Calculated properties

r2SCAN+SOC predicts that a Sc substitutional on Ca in Ba2CaAl2P4 (space group P-1) (1 in 4) has an energy of substitution of 0.22 eV. HSE06 predicts that Ge substituting for Si in Si (space group Ia-3) (1 in 64) (remark: doubtful: it includes the strain energy of another functional's geometry) has an energy of substitution of 0.24 eV. HSE06 predicts that a Sb substitutional on Bi in Sc4GeCBi (space group P2_1/m) (1 in 4) has an energy of substitution of -0.64 eV. r2SCAN predicts that a Se substitutional on O in anatase titanium dioxide (1 in 20) has an energy of substitution of 5.40 eV. HSE06 predicts that P substituting for O (site 2 of 3) in KInGe2O6 (space group C2/c) (1 in 24) (remark: doubtful: it includes the strain energy of another functional's geometry) has an energy of substitution of 5.52 eV. HSE06 gives Ga substituting for Cd (site 2 of 2) in Cd2Zn3Te5 (space group Cm) (1 in 6) (remark: doubtful: it includes the strain energy of another functional's geometry) an energy of substitution of 1.34 eV. r2SCAN gives a W substitutional on Nb (site 1 of 2) in ZrNb2VN4 (space group Pmm2) (1 in 8) an energy of substitution of 1.77 eV. HSE06 predicts that a Pb substitutional on Al in InAlB4N6 (space group P3m1) (1 in 4) (remark: doubtful: it includes the strain energy of another functional's geometry) has an energy of substitution of 10.18 eV. BEEF-vdW predicts that Br substituting for S (next to 1 Cu and 3 Sc) in YSc4CuS8 (space group R3m) (1 in 16) (remark: doubtful: it includes the strain energy of another functional's geometry) has an energy of substitution of 0.42 eV. PBEsol gives O substituting for F in a sheet of CuF3 (1 in 24) an energy of substitution of 2.63 eV. PET-OMat-S (machine-learned potential) predicts that a Zn substitutional on Pt (site 1 of 2) in CrPt4 (space group C2/m) (1 in 24) has an energy of substitution of -0.89 eV. HSE06 gives a Sr substitutional on Ca in CaTaAs2 (space group R-3m) (1 in 7) an energy of substitution of 0.16 eV. r2SCAN gives an As substitutional on N (site 2 of 3) in ScIn5N6 (space group P31m) (1 in 18) an energy of substitution of 1.40 eV. HSE06 gives a Ba substitutional on Ca in CaPdBN (space group P4/nmm) (1 in 16) (remark: doubtful: it includes the strain energy of another functional's geometry) an energy of substitution of 1.08 eV. r2SCAN gives a P substitutional on C (site 1 of 3) in TiHfCN (space group P4mm) (1 in 12) an energy of substitution of 2.50 eV. r2SCAN+rVV10 gives a Pb substitutional on Ga in Ga4NPAs2 (space group I-42m) (1 in 16) an energy of substitution of 2.18 eV. r2SCAN gives an Al substitutional on Ge in copper germanium selenide (space group P31m) (1 in 6) an energy of substitution of -2.31 eV. r2SCAN+SOC gives In substituting for Ge in BaNi3Ge2 (space group P63/mmc) (1 in 12) (remark: doubtful: it includes the strain energy of another functional's geometry) an energy of substitution of 0.84 eV. SOGGA gives a Pb substitutional on Ag in KAgSe (space group P4/nmm) (1 in 8) an energy of substitution of 1.13 eV. PET-OMat-S (machine-learned potential) gives W substituting for Mo (next to 6 S) in MoVS3Te (space group P-6m2) (1 in 6) (remark: doubtful: it includes the strain energy of another functional's geometry) an energy of substitution of 0.20 eV. PBEsol gives an As substitutional on S (3-fold site) in LaCuS2 (space group P2_1/c) (1 in 16) (remark: doubtful) an energy of substitution of 2.02 eV. MS-PBEl gives a Si substitutional on Ga (site 1 of 3) in In3Ga3P5As (space group Pm) (1 in 6) (remark: doubtful: it includes the strain energy of another functional's geometry) an energy of substitution of 1.41 eV. rev-vdW-DF2 gives Bi substituting for Hf (next to 6 Se) in Hf2SSe3 (space group P3m1) (1 in 8) an energy of substitution of 4.19 eV. PET-OMAD-S (machine-learned potential) gives Cu substituting for Au in SrAu3Ag2 (space group P6/mmm) (1 in 18) an energy of substitution of 0.37 eV. BLYP gives a Re substitutional on Mg in akimotoite (magnesium metasilicate) (space group R-3) (1 in 14) (remark: doubtful: it includes the strain energy of another functional's geometry) an energy of substitution of 8.32 eV. LDA gives a Ta substitutional on Ca in Sr2CaAu2 (space group P4/mbm) (1 in 6) (remark: doubtful: it includes the strain energy of another functional's geometry) an energy of substitution of 3.59 eV. SCAN gives a Hg substitutional on Au in K2AuP (space group Cmcm) (1 in 8) (remark: doubtful: it includes the strain energy of another functional's geometry) an energy of substitution of 1.49 eV. HSE06 gives a Na substitutional on Hf in hafnium pentatelluride (space group Cmcm) (1 in 6) (remark: doubtful: it includes the strain energy of another functional's geometry) an energy of substitution of 3.04 eV. r2SCAN+D3(BJ)-ATM gives a N substitutional on O (next to 2 Ca and 3 In) in calcium indate (space group Cmcm) (1 in 16) (remark: doubtful: it includes the strain energy of another functional's geometry) an energy of substitution of 5.11 eV. vdW-DF-C09 predicts that a Nb substitutional on Ta (next to 2 Ir and 6 W) in Ta4W3Ir (space group Pmmm) (1 in 16) (remark: doubtful: it includes the strain energy of another functional's geometry) has an energy of substitution of 0.16 eV. r2SCAN predicts that an In substitutional on Al in a sheet of MgAl2Se4 (1 in 8) has an energy of substitution of 0.80 eV. r2SCAN predicts that a Cd substitutional on Ga (4-fold site) in Ga3S4 (space group I4_1/amd) (1 in 12) has an energy of substitution of -0.70 eV.